Simulation summary

Ga7AlAs8 (gallium aluminum arsenide) (F-43m, #216), Bi at the Al position, alloy with ordered site occupancies by r²SCAN -> Q_Bader(Bi), q = +2 0.60 e, Q_Bader(Bi), q = +1 0.64 e, Q_Bader(Bi), q = 0 0.69 e
B-Ta2O5, point defect Bi_Ta by r²SCAN (remark: this charge state isn't settled) -> Q_Bader(Bi), q = +2 2.66 e
Zn4SeS3 (#215), point defect Bi_Se, an ordered alloy by r²SCAN (remark: this charge state isn't settled) -> Q_Bader(Bi), q = +5 1.32 e, Q_Bader(Bi), q = +2 0.22 e, Q_Bader(Bi), q = +1 -0.08 e, Q_Bader(Bi), q = 0 -0.35 e, Q_Bader(Bi), q = -1 -0.58 e
wurtzite BeO, point defect Bi_Be by r²SCAN -> Q_Bader(Bi), q = +3 2.52 e, Q_Bader(Bi), q = +2 2.17 e, Q_Bader(Bi), q = +1 1.92 e, Q_Bader(Bi), q = 0 1.33 e, Q_Bader(Bi), q = -1 0.69 e, Q_Bader(Bi), q = -2 0.11 e